Cs2TiP2 (Ibam, No. 72) by GGA-PBE => calculated density 3.46 g/cc, energy relative to competing phases -16 meV/atom, crystal binding energy relative to isolated atoms 3.41 eV atom⁻¹
LuWO4 (P-1, No. 2) by r²SCAN => calculated density 9.48 g/cc, energy relative to competing phases 92 meV/atom, crystal binding energy relative to isolated atoms 6.84 eV atom⁻¹
rock salt NiO by GGA-PBE => calculated density 6.73 g/cc, crystal binding energy relative to isolated atoms 4.57 eV atom⁻¹; vs experiment: density = 6.72 g/cm³ (298 K), cohesive energy = 219 kcal/mol, or 4.75 eV per atom
As2SeS (P21, No. 4) by r2SCAN+rVV10 => calculated density 4.14 g/cc, energy relative to competing phases 20 meV/atom, crystal binding energy relative to isolated atoms 3.09 eV atom⁻¹
SrCaMn2Ge2 (P4mm) by r²SCAN => calculated density 4.65 g/cc, energy relative to competing phases 7 meV/atom, crystal binding energy relative to isolated atoms 3.60 eV atom⁻¹
Y2Rh3Si2 (C2/m) by r²SCAN => calculated density 7.31 g/cc, energy relative to competing phases 137 meV/atom, crystal binding energy relative to isolated atoms 5.82 eV atom⁻¹, D(EF) 0.34 per eV per atom
KAu4Sn2 (I4/mcm, No. 140) by GGA-PBE => calculated density 10.25 g/cc, energy relative to competing phases 16 meV/atom, crystal binding energy relative to isolated atoms 3.02 eV atom⁻¹, D(EF) 0.33 per eV per atom
Mg3Au (P63/mmc) by r²SCAN => calculated density 5.92 g/cc, crystal binding energy relative to isolated atoms 2.51 eV atom⁻¹, D(EF) 0.305 per eV per atom
V2Co3IrGa2 (P-4m2) by GGA-PBE => calculated density 10.03 g/cc, energy relative to competing phases 26 meV/atom, crystal binding energy relative to isolated atoms 5.13 eV atom⁻¹, D(EF) 0.51 per eV per atom
ThC7 (C2/m, No. 12) by r2SCAN+rVV10 => calculated density 6.14 g/cc, energy relative to competing phases 68 meV/atom, crystal binding energy relative to isolated atoms 7.63 eV atom⁻¹, D(EF) 0.28 per eV per atom
Zn3MnSe4 (P-43m, No. 215) by r2SCAN+rVV10 => calculated density 5.10 g/cc, energy relative to competing phases 20 meV/atom, crystal binding energy relative to isolated atoms 3.25 eV atom⁻¹
MnSe2O5 (C2/c, No. 15) by r2SCAN+U+rVV10 => calculated density 4.40 g/cc; vs experiment: MnSe2O5 (ZnSe2O5 type, Pbcn): density = 4.2 g/cm³ (single crystal)
La2Ni2SbP (Pmmn, No. 59) by GGA-PBE => calculated density 7.01 g/cc, energy relative to competing phases 13 meV/atom, crystal binding energy relative to isolated atoms 5.05 eV atom⁻¹, D(EF) 0.38 per eV per atom
BaSr3S4 (I4/mmm, No. 139) by r²SCAN => calculated density 3.77 g/cc, energy relative to competing phases 22 meV/atom, crystal binding energy relative to isolated atoms 4.84 eV atom⁻¹
HgSO4 (Pmn21) by r²SCAN => calculated density 6.39 g/cc, energy relative to competing phases -65 meV/atom, crystal binding energy relative to isolated atoms 3.60 eV atom⁻¹; vs experiment: density = 6.47 g/cm³
ZnOs2O6 (P42/mnm), no spin by r²SCAN => calculated density 9.35 g/cc, crystal binding energy relative to isolated atoms 5.08 eV atom⁻¹, D(EF) 0.303 per eV per atom
LiRh2Tl (Fm-3m, No. 225) by r²SCAN => calculated density 11.27 g/cc, energy relative to competing phases 86 meV/atom, crystal binding energy relative to isolated atoms 3.69 eV atom⁻¹, D(EF) 0.58 per eV per atom
Ta2BO2 (P-3m1, No. 164) by r2SCAN+rVV10 => calculated density 11.28 g/cc, energy relative to competing phases 296 meV/atom, crystal binding energy relative to isolated atoms 7.56 eV atom⁻¹, D(EF) 0.32 per eV per atom
CuZn2AlTe4 (I-42m, No. 121) by r2SCAN+rVV10 => calculated density 5.51 g/cc, energy relative to competing phases 0 meV/atom, crystal binding energy relative to isolated atoms 3.12 eV atom⁻¹
S2N2 (P21/c) by rev-vdW-DF2 => calculated density 2.35 g/cc, energy relative to competing phases 674 meV/atom; vs experiment: density = 2.22 g/cm³ (288 K)
YIrSi (P213, No. 198) by GGA-PBE => calculated density 8.45 g/cc, energy relative to competing phases 85 meV/atom, crystal binding energy relative to isolated atoms 6.34 eV atom⁻¹, D(EF) 0.26 per eV per atom
RuVO4 (Cmmm, No. 65) by GGA-PBE => calculated density 5.85 g/cc, energy relative to competing phases 67 meV/atom, crystal binding energy relative to isolated atoms 5.77 eV atom⁻¹, D(EF) 0.62 per eV per atom
ScCoH6 (F-43m, No. 216) by GGA-PBEsol => calculated density 3.12 g/cc
Li5ReN4 (Pmmn) by r²SCAN => calculated density 4.28 g/cc, crystal binding energy relative to isolated atoms 4.25 eV atom⁻¹
CaMoF6 (P4/mnc) by r2SCAN+U => calculated density 2.83 g/cc, energy relative to competing phases -33 meV/atom
Li2TlBO3 (C2/m, No. 12) by r²SCAN => calculated density 4.27 g/cc, crystal binding energy relative to isolated atoms 4.88 eV atom⁻¹
Ti2CBr2 (P-3m1) by r2SCAN+rVV10 => calculated density 5.19 g/cc, crystal binding energy relative to isolated atoms 5.38 eV atom⁻¹, D(EF) 0.24 per eV per atom
As2O3 (Pc, No. 7) by r2SCAN+D4 => calculated density 3.75 g/cc; vs experiment: As2O3 (arsenolite (cubic), Fd-3m): density = 3.865 g/cm³ (298 K)
Mg2(OH)3Cl (Pm, No. 6) by r2SCAN+rVV10 => calculated density 2.53 g/cc, energy relative to competing phases 58 meV/atom, crystal binding energy relative to isolated atoms 4.22 eV atom⁻¹
LiVCl3 (P6322, No. 182) by r2SCAN+U => calculated density 2.69 g/cc, energy relative to competing phases 33 meV/atom
RbBaBr3 (Pnma, No. 62) by r²SCAN => calculated density 4.02 g/cc, crystal binding energy relative to isolated atoms 3.67 eV atom⁻¹
Li2MgBi (F-43m) by r²SCAN => calculated density 4.61 g/cc, energy relative to competing phases 217 meV/atom, crystal binding energy relative to isolated atoms 2.09 eV atom⁻¹, D(EF) 0.29 per eV per atom